Simulation summary

According to ωB97M-V without VV10//ωB97X-D3(BJ), gaseous OsI4 (name: osmium tetraiodide) has a μ<sub>tot</sub> of 0.00 D.
At the B3LYP-D4/C-PCM with 12 explicit outer waters level, TiCl(OH)(H<sub>2</sub>O)<sub>4</sub>²⁺ (aq) (octahedrally coordinated, singlet spin state) shows a mean bond length ⟨Ti–Cl⟩ of 2.300 Å, a mean bond length ⟨Ti–OH⟩ of 1.773 Å, an average Ti–O distance to the coordinated water molecules of 2.043 Å, a number of hydrogen bonds donated to outer-sphere water molecules of 9 and a number of H-bonds accepted by the solute from the outer waters of 1.
At the HSE06 level, interstitial Fe in alpha-Al2O3 (space group R-3c) (charge +1, spin 3/2, about Ci symmetry, nucleus: Al with 6 O at 1.84 to 1.98 Å, 3.68 Å from the atom with the most spin, mean of 2 alike) (remark: the isotropic part lacks core polarization) shows a principal ²⁷Al hyperfine coupling of smallest magnitude of 2.09 MHz, an intermediate-magnitude principal component of A(²⁷Al) of 2.23 MHz and a principal ²⁷Al hyperfine coupling of largest magnitude of 3.73 MHz.
At the r2SCAN level, the (31-43) twin boundary in WC-type MoP (remark: not checked against measurements) shows an excess energy of the grain boundary per unit area of 1.794 J m⁻² and a GB excess volume per unit area of 0.25 Å.
According to harmonic transition-state theory on RPBE//rev-vdW-DF2, SiH<sub>2</sub>F<sub>2</sub>(ads) → SiH<sub>2</sub>F(ads) + F(ads) on the Ru(0001) surface (remark: the path may rise further; it probably has a faster way to split; only an estimate, as no saddle converged; a reactant or product has no intact minimum) has a log10(k<sub>rev</sub>/s⁻¹) at 300 °C, per site at unit coverages of 4.7.
According to HSE06 (relaxed in HSE06), nitrogen incorporated in place of oxygen in an amorphous oxide of In, Ga and Zn in the atomic ratio 1:1:4 (at the oxygen site with four zinc nearest neighbours at 1.99, 2.03, 2.04 and 2.09 Å prior to defect formation) (remark: a learned potential made the glass; not checked against measurements, and a related check on crystals missed; the RPA puts such levels lower in energy; one site in one model) has an E<sub>c</sub> − ε(-/+) of 1.02 eV.
According to B3LYP-D4/C-PCM with no outer waters, the water-solvated [Al(SO<sub>4</sub>)(OH)(H<sub>2</sub>O)<sub>4</sub>] complex (octahedral, singlet, ligand bound by 1 sulfuryl O; ligand, in any protonation state: sulfate) has a bond length from Al to the ligand's sulfuryl O of 1.874 Å, an Al–O distance to the hydroxido ligand of 1.774 Å, a min. Al–water bond length of 1.960 Å and a maximum Al–O distance to coordinated water of 1.981 Å.
At the rev-vdW-DF2 level, an adlayer of SiH3 on Co/Si-terminated CoSi(100) (1.17 nm² cell) shows an electron work function at a surface coverage of 4.3 nm⁻² of 4.65 eV, an average Bader charge per adsorbate at a coverage of 4.3 nm⁻² of 0.07 e, an electron work function at a surface coverage of 5.1 nm⁻² of 4.66 eV, an average Bader charge per adsorbate at a coverage of 5.1 nm⁻² of 0.07 e, an electron work function at a surface coverage of 6.0 nm⁻² of 4.64 eV and an average Bader charge per adsorbate at a coverage of 6.0 nm⁻² of 0.08 e.
At the r²SCAN+rVV10 level, H<sub>2</sub> adsorption on clean Ia-3 In<sub>2</sub>O<sub>3</sub>(111) (adsorbed without dissociation, 0.56/nm²) shows a net Bader charge of the adsorbate of 0.00 e and a vacuum-level change caused by the adsorbate of -0.03 eV.
According to HSE06 (partly with r²SCAN force constants) + T-matrix and Boltzmann transport, interstitial Si in BN (space group F-43m) (neutral) (remark: the same calculation in r2SCAN missed its lab check; rough, as it's largely extrapolated to long waves; from a small supercell, whose images affect the defect strongly) has a lattice thermal conductivity (LTC) with 1 × 10^21 defects/cm^3 at room temperature of 66.5 W/m-K.
According to B2GP-PLYP-D3(BJ)//ωB97X-D3(BJ), the gas-phase dissociative ionization e⁻ + VCl3(NHMe) → VCl3 + NHMe⁺ (rearranged) + 2 e⁻ (remark: not checked against measurements; spin-contaminated) has a thermodynamic threshold (T = 0 K) of 8.45 eV.
At the r²SCAN+rVV10 level, an individual O<sub>2</sub> molecule on an unsupported graphene monolayer containing a single-ring six-vacancy cluster with 6 N_C substitutions on its rim (dissociated and chemisorbed) (remark: one such state, which may not be the lowest) shows a distance between the center of mass and the sheet midplane of 0.00 Å, a lateral distance of the center of mass from the defect center of 1.55 Å, a Bader charge of the molecule's atoms together of -0.88 e, a minimum molecule–sheet distance d(O_mol–N_sheet) of 1.26 Å, a O-O distance between the molecule's formerly bonded atoms of 2.397 Å and a max. atomic displacement (sheet) of 0.37 Å.
At the RPBE//rev-vdW-DF2 level, the reaction Mo(CH2CHCH2)Cp(CO)* → Mo(CH2CHCH2)(Cp)* + CO* on Mo(110) (remark: this method puts whole depositions too far uphill) shows a ΔE<sub>rxn</sub> (species adsorbed separately) of 0.22 eV.
According to HSE06 on r²SCAN geometries, a Ga atom (bonded to 4 O; 3.14 Å from the defect) at interstitial H (charge -1; as a hydroxyl; nearest metals In at 2.6 Å, Zn at 2.7 Å, In at 2.7 Å, Ga at 3.0 Å and Ga at 3.1 Å) in a-InGaZnO<sub>4</sub> (low density, 4.75 g/cc) (remark: such values missed their lab check; a learned potential made the glass; metals trap two of the electrons, and in HSE06 such forms are almost never as stable as charge +1) has a ⁷¹Ga quadrupolar coupling constant C_Q of 29.1 MHz.
At the PBE0-D3(BJ)/SMD//B3LYP-D4 level, the aqueous reaction HF + SiH(OH)(SiH3)2 → SiF(OH)(SiH3)2 + H2 (undissociated molecules at 1 mol/L in pure water, no explicit solvent) (remark: checked against only a few measurements; the continuum hydrates HF too weakly) shows a reaction free energy at 25 °C of -96.2 kJ mol⁻¹.
According to harmonic transition-state theory on r²SCAN+rVV10//rev-vdW-DF2, the elementary step H<sub>2</sub>O* + Cl* → HCl* + OH* on Rh(211) (remark: the same calculation in rev-vdW-DF2 missed its lab check on barriers; freeing the products takes more than this barrier; the slab's lower magnetic state isn't used; a reactant or product has no intact minimum) has a log10 of the forward rate constant in site⁻¹ s⁻¹ at 200 °C and unit coverages of -0.8, a log10 of the forward rate constant in site⁻¹ s⁻¹ at 300 °C and unit coverages of 1.3 and a log10 of the forward rate constant in site⁻¹ s⁻¹ at 400 °C and unit coverages of 2.9.